Computed values

| Compound | Case | Method | Remark | Result |
|---|---|---|---|---|
| amorphous oxide of In and Zn in the atomic ratio 5:1 | O atom (bonded to 3 In; 2.31 Å from the defect) at an O vacancy (charge +2; the missing O was bonded to 3 In; nearest metals In at 2.3 Å, In at 2.4 Å, In at 2.4 Å, In at 3.2 Å and In at 3.5 Å) | DFT-r2SCAN | such values missed their lab check; a learned potential made the glass; the sign means little, as η is near 1 | quadrupole coupling C_Q of ¹⁷O -4.82 MHz; field-gradient asymmetry η 0.97 |
| TiN(001)/m-HfO2(010)/TiN(001) (+7.5 O/nm²) | Hf atom (bonded to 5 O at 2.03 to 2.27 Å and 1 N at 2.05 Å; bonded to the added N; 3.0 Å into the monoclinic HfO2(010) from the electrode's outer plane) at N on O's site (1.5 Å into the monoclinic HfO2(010) from the electrode's outer plane) in a stack | LAK ΔSCF on r2SCAN geometries | atoms' shifts narrowly missed their lab check; one small model of the interface; includes a wider rearrangement of the stack; the oxide's binding energies are probably too high | difference of the Hf 4f binding energy from that of gaseous HfF4 (the solid's counted from the Fermi level, and the gas's from the vacuum level) -8.97 eV |
| Ir(111), with a quarter layer of O in fcc hollows (2×2) | band of the antisymmetric Pt-C stretch of CH3 bonded to Pt (one mode per cell) at the reacting site after the step Pt(MeCp)Me3 → C9H15Pt* + H* (Pt(MeCp)Me3 dissociates at a C-H bond of the ring's methyl), 1.0 nm² cell | r2SCAN+rVV10 | not checked against measurements; the product may have lower forms | infrared intensity (per cell, field normal to the surface) 0.3 km/mol |
| hydroxylated monoclinic ZrO2(-111) at a bridging-OH density of 4.5 nm⁻² | ordered monolayer of the silanetriol C12H28O3Si (O-H* + R-Si(OH)3 → O-Si(OH)2R* + H2O, R = dodecyl) | BEEF-vdW on rev-vdW-DF2 geometries | this kind of calculation missed its lab check; the silanes aren't cross-linked; at one density or more, includes a rearrangement of the surface; at one density or more, protons moved, so the layer isn't quite the equation's product | packing density with the lowest energy per molecule (out of 2.25 and 4.51) 2.25 molecules/nm² |